- a-SiO2 (4.1 OH/nm²), reaction [C4H9O3P]H* + Ru(EtCp)(dmpd) → [C4H9O3P]Ru(EtCp)* + Hdmpd (Ru(EtCp)(dmpd) = (2,4-dimethylpentadienyl)(ethylcyclopentadienyl)ruthenium) at a full inhibitor layer of butylphosphonic acid (bound by BuPO3H2 + OH* → PC4H10O3* + H2O; 3.4 per nm²), less one molecule per cell,, 1.45 nm² surface unit cell, gas-phase pressure of 10 Pa: transition-state theory on optB88-vdW//r2SCAN+rVV10 (remark: not checked against measurements; from a constrained structure, not a true saddle; one patch of a glass that a learned potential made; the slab has a lower form; with estimated vibrations) log10 of the net rate per site in s⁻¹ at 150 °C, ignoring competing reactions 3.4, log10 of the net rate per site in s⁻¹ at 250 °C, ignoring competing reactions 1.6, log10 of the net rate per site in s⁻¹ at 350 °C, ignoring competing reactions 1.9